{"compound": "bcc indium", "system": "La substitutional, on 1 of 32 sublattice sites", "method": "DFT-PBEsol", "remark": "doubtful", "substitution energy [eV]": -1.91}
{"compound": "CsLaCdTe3 (cesium lanthanum cadmium telluride)", "space_group": "Cmcm", "system": "neutral vacant La site, 36 atoms/cell", "method": "N12", "remark": "doubtful: the moment doesn't fit the electron count, so bands are partly filled on this k-mesh", "calculated widest gap near the Fermi level [eV]": 0.719, "calculated gap between filled and empty levels [eV]": 0.000}
{"compound": "CeNi4B (cerium nickel boride)", "space_group": "P6/mmm", "system": "neutral vacant Ni site (6-fold site), 36 atoms/cell", "method": "r²SCAN+rVV10", "density of states within about 0.4 eV of the Fermi level [states/eV per atom]": 1.238}
{"compound": "La-Y-Pt compound La2YPt2", "space_group": "P4/mbm", "system": "neutral Y antisite on the La site, 30-atom supercell, referenced to the pure elements", "method": "DFT-r2SCAN", "defect formation energy [eV]": -0.10}
{"compound": "zircon-type scandium arsenate", "method": "DFT-HSE06", "calculated smallest direct gap [eV]": 5.848}
{"compound": "Zr2PdSi2", "space_group": "Immm", "method": "DFT-PBEsol", "calculated band gap [eV]": 0.00}
{"compound": "La2Cu2GeSn", "space_group": "P-6m2", "method": "DFT-r2SCAN", "lattice constant a [Å]": 4.437, "lattice constant c [Å]": 8.322}
{"compound": "CoTaNbSe6", "space_group": "Cm", "method": "r²SCAN+rVV10", "mean distance from Ta to its 7 nearest neighbours [Å]": 2.626, "mean distance from Nb to its 7 nearest neighbours [Å]": 2.631}